Simulation summary

Calculations on ZnTe (F-43m) with 6.25% of the Te atoms replaced by Sb (1.1×10²¹ cm⁻³) (neutral dopant repeated periodically, cell clamped at the dopant-free r2SCAN+rVV10 lattice, SO coupling ignored) with TASK on r²SCAN geometries (remark: not checked against measurements) yield an unfolded-band spectral weight at kF of 65 %, a Sb contribution to the band at the Fermi level of 21 % and a projection of the pristine host band onto the atom the dopant replaces, at the Fermi surface of 5.1 %.
With r²SCAN, we obtain for Si3Ge (P-4m2) with Tl on 3.12% of the Ge sites (3.8×10²⁰ cm⁻³) (ordered alloy, periodic array of neutral dopants, at the undoped r2SCAN lattice, no spin-orbit coupling) (remark: not checked against measurements) an unfolded-band spectral weight at kF of 70 %, a Tl contribution to the band at the Fermi level of 8.6 % and a projection of the pristine host band onto the atom the dopant replaces, at the Fermi surface of 1.1 %.